decomposition of RhF6* to RhF5* + F* over Al/Rh-terminated RhAl(110) in the presence of coadsorbed C2H5 (4.0 nm⁻²), supercell area of 1.01 nm² | rev-vdW-DF2 (remark: the layer rearranges into a higher form than its reference, and a lower one may exist) | Rh-F distance in the transition state (breaking bond) 2.75 Å | magnitude of the transition state's imaginary frequency (rigid slab) 47 cm-1 | net Bader charge on the adsorbate in the transition state -2.57 e | zero-point correction to the forward barrier -0.02 eV
elementary step Rh(PF3)* + * → Rh* + PF3* on Rh(100) | rev-vdW-DF2 (remark: the saddle is mainly another motion than the bond's breaking) | Rh-F distance in the transition state (breaking bond) 2.35 Å | magnitude of the transition state's imaginary frequency (rigid slab) 22 cm-1 | net Bader charge on the adsorbate in the transition state -0.03 e | zero-point correction to the forward barrier 0.00 eV